Computed values

Compound, Space group, System, Functional, Remark, Result
AgBrCl, P2_1/m, -, vdW-DF-C09, -, bulk modulus 26 GPa
Ni3In, P63/mmc, +3% biaxial strain in the (11-20) plane, AM05, -, density of states within about 0.2 eV of the Fermi level 1.246 states/eV per atom; spin polarisation near the Fermi level -35.35 %; largest spin moment on one atom 0.179 μB
w-BN, P63mc, -1% biaxial strain in the (11-20) plane, PET-OMat-S (machine-learned potential), -, "energy relative to the unstrained cell 3.643 meV/atom; mean in-plane stress, positive in tension -10.17 GPa"
Ag2CaTe2, P-3m1, -, mBEEF, -, energy of formation -0.81 eV/atom
PtNiAl2, Cm, -, MACE-MPA-0 (machine-learned potential), without LO-TO splitting, top optical phonon 343 cm-1
Zr3MnO, Pm-3m, -, BLYP, -, net moment 0.55 μB/atom
La3As2Se, Immm, on the lattice of La3As2S, HISS, -, calculated band gap 0.00 eV
AlCo3W2, Cmmm, using the Ti2Co3Al cell parameters, PET-OMat-S (machine-learned potential), without LO-TO splitting, top optical phonon 419 cm-1
ordered Mg0.5Zn0.5O, R-3m, -, PBEsol, -, volume 9.5 Å³/atom
S2Zr, R-3m, -3% (0001) biaxial strain, r2SCAN+D3(BJ), -, "energy relative to the unstrained cell 22.99 meV/atom; mean in-plane stress, positive in tension -5.462 GPa"
fluorite CdF2, -, "-2.25% strain along the [111] axis, no transverse cell relaxation", rev-vdW-DF2, -, "energy relative to the unstrained cell 4.789 meV/atom; uniaxial stress, positive in tension -3.250 GPa"
Cr2HfMo2Zr, Imm2, -, r²SCAN, -, density 9.507 g/cm³; mean distance to the nearest neighbour 2.725 Å; lattice constant a 5.150 Å; lattice constant b 5.259 Å; lattice constant c 7.294 Å; mean distance from Cr to its 6 nearest neighbours 2.586 Å
Be2Hg2STe3, Pmm2, -, PET-MAD-S 1.6 (machine-learned potential), -, energy of formation -0.34 eV/atom
theta-MnN, I4/mmm, -, AM05, -, calculated band gap 0.00 eV
AgCuSe4SiZn, I-4, -, LDA, doubtful: it includes the strain energy of another functional's geometry, energy of formation -0.33 eV/atom
Ag4Al, Immm, at p = 15 GPa, EAM (force field), -, volume 15.2 Å³/atom